Calculated properties

Q: What does hybrid DFT (HSE06) give for Ir_Ti in tetragonal SrTiO3 (space group I4/mcm) (overall spin moment 2 μB when the defect charge is +1, 1 μB when it is 0) (remark: depends on the cell's size; may include a distortion of the host itself; such values missed their lab check)?
A: The emission FWHM at 0 K for hole capture in charge state 0 is 0.52 eV.

Q: What does hybrid DFT (HSE06) give for Se on O's site in β-Ga2O3 (space group C2/m) (on the O site with 3 Ga neighbours at a mean 1.91 Å, net spin 1 μB at charge +3 and 0 μB at charge +2) (remark: one charge is never the lowest (negative U); such values missed their lab check)?
A: The emission FWHM at 0 K for electron capture in charge state +3 is 0.53 eV.

Q: What does hybrid DFT (HSE06) give for C on N's site next to a vacancy of N in beta-Si3N4 (space group P63/m) (on the N site with 3 Si neighbours at a mean 1.74 Å and the N site with 3 Si neighbours at a mean 1.74 Å, net spin 1 μB at charge -1 and 0 μB at charge -2, in a metastable form at charge -1) (remark: the pair isn't bound at some charges; such values missed their lab check)?
A: The emission FWHM at 0 K for electron capture in charge state -1 is 0.57 eV and the emission FWHM at 0 K for hole capture in charge state -2 is 0.57 eV.

Q: What does DFT (r2SCAN) give for the (V_O + C_O) complex in monoclinic HfO2 (space group P21/c) (4-fold Hf-coordinated O site (mean distance 2.20 Å) and 3-fold Hf-coordinated O site (mean distance 2.08 Å), total magnetic moment 1 μB for q = +3 and 0 μB for q = +2, metastable configuration for q = +3) (remark: it has rearranged away from the named sites; one charge is never the lowest (negative U); such values missed their lab check)?
A: The emission FWHM at 0 K for electron capture in charge state +3 is 0.47 eV.